Calculated properties

Pd/1T-HfSe2 monolayer with one upper-face Se monovacancy (one Pd atom, no substrate)
functional: RPBE on r2SCAN+rVV10 geometries
remark: not checked against measurements
Eb(top→bottom) through the sheet, referenced to the landing site: 1.86 eV
crossing barrier from the lower face to the upper face, with the landed adatom as initial state: 0.65 eV

non-crystalline In-Zn oxide of metal composition In:Zn = 1:3, O atom (bonded to 2 In and 2 Zn; 3.50 Å from the defect) at interstitial H (charge -1; as a hydroxyl; nearest metals Zn at 2.2 Å, Zn at 2.3 Å, In at 2.5 Å, In at 2.6 Å and In at 2.6 Å)
functional: r2SCAN
remark: such values missed their lab check; a learned potential made the glass; it may ionize in a larger cell; metals trap two of the electrons, and in HSE06 such forms are almost never as stable as charge +1; includes a lasting rearrangement of the glass
¹⁷O quadrupole coupling constant (C_Q): -2.09 MHz
asymmetry parameter of the nuclear quadrupole interaction: 0.84

initially bare Si0.5Ge0.5(100), with buckled dimers (p(2×2)), after adsorbing 4.9 Br per nm², removal of one surface atom as GeBr4(g), 1.23 nm² cell
functional: r2SCAN+rVV10
remark: not checked against measurements; an upper bound; one random arrangement of the alloy
energy cost of removal at the easiest site found, with any ligands abstracted from the surface: 6.53 eV

the gas-phase silylation Mo(CH2CHCH2)Cp(CO)2 + Si2H6 → Mo(SiH3)Cp(CO)2 + SiH3CH2CHCH2
functional: transition-state theory with Eckart tunneling on ωB97M-V//ωB97X-D3(BJ)
remark: not checked against measurements
log10 of the ratio of reaction rate to collision rate at 100 °C in the high-pressure limit: -32.3
log10 of the ratio of reaction rate to collision rate at 200 °C in the high-pressure limit: -26.8
log10 of the ratio of reaction rate to collision rate at 300 °C in the high-pressure limit: -23.2
log10 of the ratio of reaction rate to collision rate at 400 °C in the high-pressure limit: -20.6

NiAs-type CuSn (space group P6_3/mmc, No. 194)
functional: r2SCAN
remark: not checked against measurements
electron-phonon mass enhancement parameter λ: 0.349
transport e-ph coupling strength in the a direction, λtr,a: 0.350
transport electron-phonon coupling constant λtr along c: 0.374
logarithmic mean phonon energy, ω_log: 11.0 meV

gaseous tetrakis(dimethylamido)tin (Sn(NMe2)4), Sn atom (bonded to 4 N), isolated molecule
functional: HSE06 ΔSCF on r2SCAN+rVV10 geometries
remark: its calibration, in a metal, may not carry over
Sn 3d5/2 binding energy (referenced to the vacuum level, calibrated to one measured line): 491.58 eV

BN (space group F-43m, No. 216), C_N-V_B complex, charge -2, atom: N with 3 B at 1.47 to 1.49 Å, 1.7 Å from the defect
functional: r2SCAN
ground-state Bader charge of N: -2.15 e
shift in the QTAIM atomic charge of N from its value in the defect-free crystal: 0.04 e

a-InGaZnO4 obtained at a quenching rate of 270 K ps⁻¹, Ga atom (bonded to 4 O at 1.82 to 1.90 Å) (the higher in coupling of 2 such), defect-free, quenched sample 6
functional: r2SCAN
remark: such values missed their lab check; a learned potential made the glass
C_Q (e²qQ/h) of ⁷¹Ga: 20.6 MHz
asymmetry parameter of the nuclear quadrupole interaction: 0.39

bare Pt(111) slab, one impact of a neutral 14.3 eV Xe atom, incident at 45° from the normal, on a line that passes 1.31 Å from Pt at the top and 1.61 Å from Pt at the top, slab at 0 K
functional: r2SCAN molecular dynamics
remark: one trajectory, not a mean
residual kinetic energy of the retained atoms when the run ends at 343 fs: 2.61 eV
potential energy change at the end of the simulation (343 fs): 2.34 eV
energy transferred to the surrounding solid, modelled by damping, over the full 343 fs trajectory: 1.49 eV

gaseous GeMe3(OEt)
functional: PBE0-D3(BJ)
shortest centre–ligand Ge–C bond length: 1.935 Å
maximum Ge-C distance between the central atom and its ligands: 1.946 Å
Ge-L bond length (L bound through O): 1.792 Å
IAO atomic charge at the Ge centre: 1.22 e
atoms-in-molecules (AIM) charge of the central Ge atom: 1.82 e

SrAg4Sb2 (space group R-3m, No. 166), r2SCAN structure
functional: PBEsol
product of bulk resistivity and electron mean free path for current along a, with constant mean free path: 48.2 ×10⁻¹⁶ Ω m²
(ρ₀λ)_c, constant mean free path: 52.6 ×10⁻¹⁶ Ω m²
constant-mean-free-path ρλ (harmonic mean over the three principal axes): 49.6 ×10⁻¹⁶ Ω m²

monoclinic (P21/c) HfO2 with Gd on 12.5% of the cation sites and compensating vacancies on 3.12% of the O sites, clamped to the polar phase's (001) plane at -2% biaxial strain, in its own lowest orientation, one quasi-random Hf28Gd4O62 cell
functional: r2SCAN+rVV10
remark: not checked against measurements
shortest lattice parameter of the pseudocubic cell: 4.964 Å
median of the three pseudocubic lattice parameters: 5.151 Å
longest pseudocubic lattice constant: 5.385 Å

a-SiCN:H (39 at.% H, Si36N22C28H54), one Kr atom, at one cell's lowest site, centred 2.17 Å from the nearest atom of the undisturbed glass, closest contact Kr to H 2.80 Å, at rest
functional: r2SCAN+rVV10
remark: the glass is a bond-switching model
largest harmonic wavenumber of the guest species with the host immobilized: 70 cm⁻¹
harmonic vibrational frequency of the guest's 2nd highest mode with the glass atoms frozen: 60 cm⁻¹
guest harm. vib. freq. (3rd highest, glass fixed): 50 cm⁻¹

Zr2Ni2Sn (space group P42/mnm), r2SCAN structure
functional: r2SCAN with spin–orbit coupling + Boltzmann transport with a constant relaxation time
remark: the same calculation in r2SCAN missed its lab check on Hall coefficients for a constant mean free path; the mean Hall coefficient's sign depends on the scattering that is assumed
low-field Hall coefficient R0 for H ∥ a at T = 295 K: -0.761 ×10⁻¹⁰ m³/C
low-field ordinary Hall coefficient RH at 295 K for B ∥ c: -1.87 ×10⁻¹⁰ m³/C
orientationally averaged weak-field ordinary Hall coefficient at 295 K: -1.13 ×10⁻¹⁰ m³/C

a shorted capacitor of polar (Pca21) Hf0.5Zr0.5O2 (001) between Mo(110) electrodes, 8 cation planes thick, ordered alloy, bcc Mo strained to fit the film, abrupt single-domain model, polarization counted from cubic fluorite, with 1/2 H added for each outermost cation at its top interface, polarized away from the top interface, planes counted from the interface that the polarization points away from
functional: r2SCAN+rVV10
remark: not checked against measurements
average cation Bader charge in cation layer 7: 2.66 e
average cation Bader charge in cation layer 8: 2.27 e

rhombohedral YOF, Zr_Y center, with the pure elements as reservoirs
functional: r2SCAN with HSE06 band edges
remark: not checked against measurements
defect formation energy E^f for a mid-gap Fermi level: 0.55 eV
q minimizing the formation energy E_f(q) at EF = Eg/2 above the VBM: 1 e

cubic In2O3, Ni_In center, charge 0, spin 1/2, on the In site with 6 O at a mean 2.18 Å, about Ci symmetry, nucleus: In with 6 O at 2.12 to 2.24 Å, 3.79 Å from the atom with the most spin, mean of 2 alike
functional: PBEsol on HSE06 geometries
quadrupolar coupling constant CQ of ¹¹⁵In: -130 MHz
spin density integrated over the atom's Voronoi cell: 0.000 electrons

HfO2/SiO2 on Si(001) (model 2), O atom (bonded to 4 Hf at 2.13 to 2.44 Å; 0.8 Å into the amorphous HfO2 from the SiO2/HfO2 interface nearest the channel's upper face) in a stack
functional: PBEsol ΔSCF on HSE06 geometries
remark: atoms' shifts narrowly missed their lab check; one small model of the interface; a final state kept from drawing electrons into an empty level; includes this model's interface dipole
O 1s XPS chemical shift referenced to the mean line in the interior of the amorphous SiO2 above the channel: -0.96 eV
initial-state term of the O 1s XPS chemical shift, measured from the mean peak position within the amorphous SiO2 layer on the upper channel surface: 0.28 eV
O 1s BE shift due to final-state effects, relative to the average line inside the amorphous SiO2 layer on the upper side of the channel: -1.24 eV

Si(100)-(2×1), with one F on each dimer atom, one impact of a neutral 25 eV Ar atom, incident along the normal, aimed at a point 0.1 Å from the middle of the widest gap between the top atoms, on a line that passes 1.89 Å from Si 1.2 Å below the top and 0.15 Å from Si 2.5 Å below the top, slab at 0 K, at the moment of the greatest force on the projectile
functional: r2SCAN+rVV10 on r2SCAN geometries
remark: not checked against measurements; one trajectory, not a mean
system potential energy measured from that of the unperturbed target and the free projectile: 13.76 eV

α-GaN, Sn_Ga-V_Ga complex, net spin 3 μB at charge +1 and 2 μB at charge 0
functional: HSE06
remark: the spin is unsure
charge-state transition level (0/+1) referenced to the VBM: 0.89 eV
charge-state transition level (0/+1) under the CBM: 2.33 eV

monoclinic HfO2 (space group P2_1/c, No. 14), V_Hf center, net spin 0 μB at charge -2 and 1 μB at charge -3, in a metastable form at charge -3
functional: HSE06
remark: one charge is never the lowest (negative U)
charge-state transition level (-3/-2) referenced to the VBM: 2.36 eV
charge-state transition level (-3/-2) under the CBM: 3.36 eV

clean (110) surface of molybdenum, surface Mo atom (bonded to H and 10 Mo; level with the adsorbate-free surface's top heavy atom; one of 2 alike) beside reacted HF (split into F (on Mo) and H (on Mo)), coverage 0.89 per nm²
functional: r2SCAN ΔSCF on r2SCAN+rVV10 geometries
remark: its lab check passed, but had no case like this; other products may be lower
binding energy of the Mo 3d5/2 photoemission line (zero at the Fermi level, calibrated using one measured line): 227.76 eV
Mo 3d5/2 core-level shift with respect to the substrate line: -0.14 eV
Mo 3d5/2 CLS in the initial-state approximation, relative to the substrate peak: -0.05 eV
final-state contribution to the Mo 3d5/2 core-level shift relative to the substrate peak: -0.09 eV

bare tungsten(110), reaction Ru(EtCp)2 → C14H17Ru* + H* (by C-H scission; Ru(EtCp)2 = bis(ethylcyclopentadienyl)ruthenium) at a full inhibitor layer of ethanol (bound by EtOH → C2H5O* + ½ H2; 6.7 per nm²), 1.48 nm² cell
functional: rev-vdW-DF2//r2SCAN+rVV10
remark: not checked against measurements; an unconfirmed saddle
ETS relative to the separated reactants: 1.77 eV
energy barrier with respect to the adsorbed state: 2.35 eV
ETS(inhibited) − ETS(uninhibited), each at its best site: 5.23 eV

RuAl (space group Pm-3m, No. 221), free-standing (110) nanofilm (thickness 0.63 nm), 3 atomic layers, with 7.9 O atoms/nm² adsorbed in an ordered layer on the top face
functional: RPBE on rescaled r2SCAN geometries
remark: functionals differ widely on its moments
DOS at EF per conductor atom: 1.10 states/(eV atom)

aqueous cleavage of the In-O bond of In(OH)2(H2O)-OGa(OH)2(H2O) (a cluster model of an oxide of In, Ga, Zn or Sn, such as IGZO or ITO) by oxalic acid, 3 further explicit waters, etchant at 1 mol/L, a path on which the metal first binds the new group
functional: ωB97M-V/SMD//B3LYP-D4
remark: this method missed its lab check; no saddle was found, so a constrained structure stands in for it; includes the metal's uptake of water; the metal may hold too few waters; forms with a further bridge, which can be much lower, were left out
ΔG of TS2 vs. separated reactants (In–O formation, 25 °C): -45.0 kJ mol⁻¹

acac adsorbed on Co/Si-terminated CoSi(100) precovered with 15.4 Si per nm², 1.56 nm² cell, acac: acetylacetonate
functional: rev-vdW-DF2
remark: the surface itself rearranges; an adsorbed state may be short-lived; the layer is metastable
net adsorbate charge (Bader partitioning of the electron density): -2.07 e
work function change upon adsorption, ΔΦ: -0.15 eV
maximum harmonic vibrational wavenumber of the adsorbate: 3071 cm⁻¹

amorphous Si3N4 with 4.3×10¹⁴ cm⁻² NH2 and 4.3×10¹⁴ cm⁻² NH, reaction N-[C3H7Cl2Si]* + HfCp(NMe2)3 → N-Hf(C5H5)(NMe2)2* + [C3H7Cl2Si]NMe2 (HfCp(NMe2)3 = (cyclopentadienyl)tris(dimethylamido)hafnium) at a full inhibitor layer of trichloro(propyl)silane (bound by Si(nPr)Cl3 + H* → SiC3H7Cl2* + HCl; 2.6 per nm²), less one molecule per cell,, 1.16 nm² cell
functional: ωB97M-V//r2SCAN+rVV10
remark: not checked against measurements; from a constrained structure, not a true saddle; its edge-sharing tetrahedra may be unusually reactive; one patch of a glass that a learned potential made; the slab has a lower form
ETS relative to the separated reactants: 2.70 eV
energy barrier with respect to the adsorbed state: 3.53 eV

2H-WS2 (P63/mmc) with Cl on 6.25% of the S sites (2.3×10²¹ cm⁻³), bulk layered crystal, periodic array of neutral dopants, at the undoped r2SCAN+rVV10 lattice, no spin-orbit coupling
functional: r2SCAN on r2SCAN+rVV10 geometries
remark: the same calculation in HSE06 missed its lab check
electron effective mass from the plasma frequency (undoped host, rigid bands, same n): 0.644 m₀
unscreened plasma frequency ħω_p (rigid-band model of the undoped host, same electron density): 2.22 eV

gas-phase ion-pair dissociation e⁻ + RhFCl → RhCl⁺ + F⁻ + e⁻
functional: r2SCAN-D4//ωB97X-D3(BJ)
remark: not checked against measurements
minimum energy thermochemically required for the reaction at 0 K: 9.71 eV

amorphous Si3N4 surface with 4.3 NH2 and 4.3 NH groups per nm², as against an amorphous SiO2 surface with 4.1 OH groups per nm², initial uptake of MoCl5 after the inhibitor (dimethylamino)trimethylsilane (100 Pa; a layer with a one-molecule gap in each cell wherever it stays), precursor at 10 Pa
functional: transition-state theory on rev-vdW-DF2//r2SCAN+rVV10 (no better than guessing on published processes)
remark: this method missed its lab check on sticking probabilities; first steps on ideal surfaces, not a film's selectivity; one patch of a glass that a learned potential made; the slab has a lower form; this approach missed its lab check on selectivity
log10 of the Si3N4/SiO2 uptake rate ratio at 250 °C: 8.4

Pb2ZrTiO6 (space group R3m, No. 160), Mo_i center
functional: DD-RSH-CAM
remark: this charge state isn't settled
dNN(Mo–O) at q = +6: 1.82 Å
dNN(Mo–O) at q = +4: 1.94 Å
dNN(Mo–O) at q = +3: 2.04 Å
dNN(Mo–O) at q = +2: 2.07 Å
dNN(Mo–O) at q = +1: 2.11 Å
dNN(Mo–O) at q = 0: 2.13 Å

non-crystalline In-Ga oxide of metal composition In:Ga = 1:1, In atom (bonded to 6 O at 2.13 to 2.24 Å), defect-free, quenched sample 1
functional: LAK on r2SCAN geometries
remark: such values missed their lab check, which had only other elements; a learned potential made the glass
nuclear quadrupole interaction constant C_Q(¹¹⁵In): -63 MHz